First-principles data

| formula | space group | system | experiment | functional | remark | E_surf [J/m^2] |
|---|---|---|---|---|---|---|
| Ga3P2As | Imm2 | (010) surface, 17.5 Å film | - | DFT-LDA | - | 0.98 |
| ordered MoAs0.5P0.5 (100) | Pmn2_1, orthorhombic | 8.3 Å thick film | - | r2SCAN meta-GGA | doubtful: it includes the strain energy of another functional's geometry | 1.86 |
| BaMn2P2 (101) | I4/mmm, tetragonal | 7.3 Å thick film | - | DFT (PBE) | - | 1.11 |
| Cd2SeTe | P3m1 | (11-20) surface, 9.1 Å film | - | DFT-LDA | - | 0.36 |
| BN | F-43m | (110) surface, 9.0 Å film | - | DFT (PBE) | - | 2.77 |
| PdP2 (100) | C2/c, monoclinic | 11.8 Å thick film | - | r2SCAN meta-GGA | - | 1.13 |
| t-Te (0001) | - | 9.9 Å thick film | - | r²SCAN+rVV10 | doubtful: it includes the strain energy of another functional's geometry | 0.57 |
| TaCo2Al (110) | P4/mmm, tetragonal | 3.9 Å thick film | - | PET-OMAD-S (machine-learned potential) | - | 2.21 |
| chalcopyrite CdGeAs2 (110) | I-42d, tetragonal | 16.8 Å thick film | - | DFT (PBEsol) | - | 0.58 |
| ordered Ge0.5Si0.5O2 (100) | P-42_1m, tetragonal | 4.3 Å thick film | - | vdW-DF-C09 | doubtful: it includes the strain energy of another functional's geometry | 1.44 |
| Ni3Cu3Al2 (11-20) | R-3m, rhombohedral | 10.2 Å thick film | - | MACE-MPA-0 (machine-learned potential) | - | 1.69 |
| tetragonal BaNi2As2 (100) | I4/mmm, tetragonal | 12.2 Å thick film | - | PET-OMat-S (machine-learned potential) | - | 0.57 |
| LuScP2 (110) | P4/mmm, tetragonal | 8.2 Å thick film | - | PET-MAD-S 1.6 (machine-learned potential) | - | 0.91 |
| Mo (110) | Im-3m, cubic | 11.0 Å thick film | Mo (Im-3m): mean surface energy = 2.6 J/m² | optB88-vdW | doubtful: it includes the strain energy of another functional's geometry | 3.04 |
| PdPb2 (101) | I4/mcm, tetragonal | 4.5 Å thick film | - | r²SCAN+SOC | doubtful: it includes the strain energy of another functional's geometry | 0.52 |
| GaAl2SbAs2 (100) | I-4m2, tetragonal | 8.4 Å thick film | - | r2SCAN meta-GGA | - | 0.69 |
| TiGeSi (100) | Fdd2, orthorhombic | 6.2 Å thick film | - | DFT (PBE) | - | 1.78 |
| GaAlAsSb (11-20) | P3m1, trigonal | 4.2 Å thick film | - | LAK | doubtful: it includes the strain energy of another functional's geometry | 0.48 |
| Hf2ZrMoPb2 | Immm | (001) surface, 15.1 Å film | - | PET-MAD-S 1.6 (machine-learned potential) | - | 0.74 |
| Cd2ZnSeTe2 | Imm2 | (010) surface, 4.4 Å film | - | DFT-LDA | doubtful: it includes the strain energy of another functional's geometry | 0.34 |
| ilmenite NaNbO3 (10-11) | - | 8.9 Å thick film | - | r2SCAN meta-GGA | doubtful: it includes the strain energy of another functional's geometry | 0.73 |
| 2H-CuInO2 | P63/mmc | (11-20) surface, 4.9 Å film | - | SevenNet-0+D3(BJ) (machine-learned potential) | - | 1.02 |
| pyrite-type PdSe2 (001) | - | 9.3 Å thick film | - | DFT (PBE) | - | 0.21 |
| zinc blende GaP (110) | F-43m, cubic | 11.6 Å thick film | surface energy = 1.9 J/m² (zinc-blende, (110) face) | DFT (PBE) | doubtful: it includes the strain energy of another functional's geometry | 0.75 |